Calculated properties

[r²SCAN] hexagonal zirconium (space group P6_3/mmc, No. 194), interstitial Pd diffusion: local magnetic moment on Pd in the most stable configuration = 0 Bohr magnetons, defect-induced volume change upon relaxation, lowest-energy state = 17.2 Å³, d_min(Pd-Zr) in the lowest-energy configuration = 2.52 angstrom
[r²SCAN] Ti2AlC (space group P63/mmc), Pd migration by the interstitial mechanism: local magnetic moment on Pd in the transition state = 0 Bohr magnetons, saddle-point relaxation volume = 12.3 Å³, d_min(Pd-Al) at the TS = 2.27 angstrom, d_min(Pd-Ti) at the TS = 2.57 angstrom
[r²SCAN] tetragonal dititanium nitride (space group P4_2/mnm, No. 136), interstitial Pd diffusion: local magnetic moment on Pd in the transition state = 0 Bohr magnetons, saddle-point relaxation volume = 14.7 Å³, d_min(Pd-Ti) at the TS = 2.24 angstrom, d_min(Pd-N) at the TS = 2.57 angstrom